First-principles data

Crystal & Symmetry & System & Theory & WF [eV] \\
\hline
WMoSi4 & C2/m & (100) surface, 15.6 Å film & LDA & 4.62 \\
Au-Ag compound Au$_6$Ag & C2/m, #12 & (001) slab, d$_{slab}$ = 6.4 Å & GGA-PBEsol & 5.09 \\
barium magnesium silicide BaMgSi & P4/nmm, #129 & (100) slab, d$_{slab}$ = 9.2 Å & rev-vdW-DF2 & 2.76 \\
titanium molybdenum silicide TiMoSi$_4$ & F222, #22 & (110) slab, d$_{slab}$ = 8.2 Å & GGA-PBE & 4.25 \\